{"formula": "reaction Ta(N(CH3)2)5(NH2)* → Ta(N(CH3)2)5(NH)* + H* on N-terminated ε-TaN(10-11)", "xc": "harmonic transition-state theory on optB88-vdW//rev-vdW-DF2", "remark": "the same calculation in rev-vdW-DF2 missed its lab check on barriers", "log10 of the forward rate constant in s⁻¹ (200 °C)": 4.1, "log10 of the forward rate constant in s⁻¹ (300 °C)": 5.5, "log10 of the forward rate constant in s⁻¹ (400 °C)": 6.5, "log10 of the backward rate constant in s⁻¹ (300 °C, per site at unit coverages)": -6.5}
{"formula": "a-C:H network whose H atomic fraction is 36% (represented by C96H54)", "case": "one HCl molecule, lowest-energy site in one cell, centered 2.36 Å from the nearest atom of the pristine glass, shortest H–H contact 2.07 Å", "xc": "r2SCAN on r2SCAN+rVV10 geometries", "remark": "not checked against measurements; the glass is a bond-switching model; for the intact gas, which may also react with the glass", "solution energy (from the free gas, negative if bound) [eV]": 0.48}